Calculated properties

B3 Ga1 N3 P1 [Pmm2, no. 25], at 2 GPa by HSE06@PBE → calculated E_g 2.51 eV